compound; theory; result
SH on Se's site in free-standing monolayer 2H-WSe2; dielectric-dependent range-separated hybrid r²SCAN; "most stable charge state for E_F at midgap 1 e; maximum stable charge state 1 e; minimum stable charge state -1 e"
Au adatom on free-standing monolayer 2H-MoSe₂; rev-vdW-DF2; most stable charge state for E_F at midgap 0.00 e